DFT results

When NiWP₂ [No. 194] is calculated with hybrid DFT (HSE06), the ΔHf is -0.54 eV/atom. We ran OFR2 on NiCu₂ [No. 164] and found that its mean atomic volume is 10.9 Å³/atom.